r2SCAN run on CaLaGe3 (Fddd) finished: calculated density = 5.06 g cm⁻³, energy relative to competing phases = 15 meV atom⁻¹, cohesive energy per atom = 4.28 eV atom⁻¹, electronic density of states at the Fermi level N(EF) = 0.04 per eV per atom
r2SCAN+rVV10 run on α-V2O5 (Pmmn) finished: calculated density = 3.50 g cm⁻³, cohesive energy per atom = 5.94 eV atom⁻¹ [experiment: density = 3.357 g/cm³ (rhombic, 291 K), cohesive energy = 5.68 eV per atom (atomization enthalpy at 298 K, from measured heats, thermochemical cycle)]
r2SCAN run on LaF3 (Pnma) finished: calculated density = 5.69 g cm⁻³, energy relative to competing phases = 12 meV atom⁻¹, cohesive energy per atom = 6.14 eV atom⁻¹ [experiment: LaF3 (P-3c1): density = 5.94 g/cm³ (given as specific gravity), cohesive energy = 6.13 eV per atom (heats of formation)]
r2SCAN run on SnSiO4 (I41/amd) finished: calculated density = 5.51 g cm⁻³, energy relative to competing phases = 147 meV atom⁻¹, cohesive energy per atom = 5.48 eV atom⁻¹
r2SCAN+rVV10 run on Sn2GeI6 (Fddd) finished: calculated density = 4.98 g cm⁻³, energy relative to competing phases = 20 meV atom⁻¹, cohesive energy per atom = 2.62 eV atom⁻¹
r2SCAN run on rhombohedral Ba4Sr5Mn8TiO27 (R3m) finished: calculated density = 5.47 g cm⁻³, energy relative to competing phases = 54 meV atom⁻¹, cohesive energy per atom = 5.43 eV atom⁻¹
r2SCAN run on orthorhombic Hf5Co2Ni10 (Imm2) finished: calculated density = 11.29 g cm⁻³, energy relative to competing phases = 139 meV atom⁻¹, cohesive energy per atom = 5.50 eV atom⁻¹, electronic density of states at the Fermi level N(EF) = 0.69 per eV per atom
r2SCAN run on LaRhSi (P4/nmm) finished: calculated density = 6.78 g cm⁻³, cohesive energy per atom = 5.68 eV atom⁻¹, electronic density of states at the Fermi level N(EF) = 0.166 per eV per atom